Simulation summary

r²SCAN gives HfSi2 in Cmcm (C49 structure, axes c < a < b, in shear on (100) along [001], other stresses relaxed) (remark: this method missed its lab check; in r2SCAN an instability sets in before the peak) an ideal shear strength (first peak of the true stress) of 18.0 GPa and a ratio of the ideal strength to the shear modulus of 0.140.